{"formula": "amorphous form of InGaZnO4", "case": "In atom (bonded to 5 O at 2.04 to 2.38 Å), quenched, defect-free, sample ID 8", "xc": "r²SCAN", "remark": "such values missed their lab check, which had only other elements; a learned potential made the glass", "quadrupole coupling C_Q of ¹¹⁵In [MHz]": -294, "field-gradient asymmetry η": 0.36}